With r2SCAN+rVV10, we obtain for trigonal NiV2S4 [P-3m1, #164] an exfoliation energy without the dispersion term of 5.4 meV/Å².